Fe3Ga2 (R-3m) | r2SCAN (remark: doubtful: it includes the strain energy of another functional's geometry) | E_form -0.07 eV per atom
V2W2B3C (Cm) | LDA (remark: doubtful: it includes the strain energy of another functional's geometry) | E_form -0.51 eV per atom
CdGa2Se2Te2 (P1) | r2SCAN+rVV10 (remark: doubtful: it includes the strain energy of another functional's geometry) | E_form -0.57 eV per atom
PdNi5 (P-6m2) | HSE06 (remark: doubtful: it includes the strain energy of another functional's geometry) | E_form -0.02 eV per atom
ScAgAl (P-62c) | r2SCAN | E_form -0.40 eV per atom
Ba3Sr3ZrO8 (C2/m) | r2SCAN | E_form -3.09 eV per atom
SrSc4Zn5 (P4/mmm) | PET-OMat-S (machine-learned potential) | E_form -0.31 eV per atom
Sc4P2SeS (C2/c) | r2SCAN | E_form -1.92 eV per atom
LaFeCoAsN (Cmc2_1) | MACE-MPA-0 (machine-learned potential) | E_form -0.74 eV per atom
BeZn2SeTe2 (P3m1) | PET-OMAD-S (machine-learned potential) | E_form -0.47 eV per atom
HfSi2C3 (P3m1) | SevenNet-0 (machine-learned potential) | E_form -0.20 eV per atom
Cu2SiSe3 (Cmc2_1) | r2SCAN+D4 (remark: doubtful: it includes the strain energy of another functional's geometry) | E_form -0.34 eV per atom
CrIrGa2 (Fm-3m) | r2SCAN (remark: doubtful: it includes the strain energy of another functional's geometry) | E_form -0.35 eV per atom
CaIr2Al9 (P6/mmm) | r2SCAN | E_form -0.56 eV per atom
AlInB4N2Sb4 (Cm) | TPSS (remark: doubtful: it includes the strain energy of another functional's geometry) | E_form 0.14 eV per atom
K3ScH2F4 (C2/m) | PET-MAD-S 1.6 (machine-learned potential) | E_form -2.52 eV per atom
BaSrAl2 (Cmcm) | r2SCAN | E_form -0.25 eV per atom
SrPd2GaSn (P4/nmm) | vdW-DF3-opt1 (remark: doubtful: it includes the strain energy of another functional's geometry) | E_form -0.73 eV per atom
Hf5Ti3C8 (C2/m) | PBEsol | E_form -0.40 eV per atom
Sc4IrCo2 (R-3m) | PET-OMat-S (machine-learned potential) | E_form -0.47 eV per atom
In8Te2Se3S3 (Cm), 2D slab, 1-layer | SevenNet-l3i5+D3(BJ) (machine-learned potential) | E_form -0.41 eV per atom
Mg2Zr6Co5Ru3 (Pm) | SOGGA (remark: doubtful: it includes the strain energy of another functional's geometry) | E_form -0.32 eV per atom
IrIn3 (Pnma) | PET-OMAD-S (machine-learned potential) | E_form -0.18 eV per atom
Nb2Pt (I4/mcm) | r2SCAN+D3(BJ)-ATM+SOC (remark: doubtful: it includes the strain energy of another functional's geometry) | E_form -0.45 eV per atom